First-principles data

DFT (PBEsol) predicts that Zr substituting for Ti in Ti2CrCo [Fm-3m, No. 225] (1 out of 16) (remark: doubtful) has a net spin magnetisation per cell of 4.152 μB.
BEEF-vdW predicts that a neutral Ge-on-Ir antisite (site 2 of 3) in Ca2Ir4ZnGe3 [P-4m2] (30-atom cell) has a density of electronic states g(E) within roughly 0.4 eV on either side of the Fermi level of 0.418 states/eV per atom.
DFT (LDA) gives the (1 1 0) face of Ca4Mg5Sc [P4/mmm, No. 123] (d_slab = 10.7 Å) a computed bandgap of 0.0 eV.
HISS gives a thin film exposing the (10-10) face of La6GaSb2 (~15 Å thick, indexed on the ordered crystal's axes, outermost La replaced by Y) a density of electronic states g(E) within roughly 0.2 eV on either side of the Fermi level of 1.035 states/eV per atom.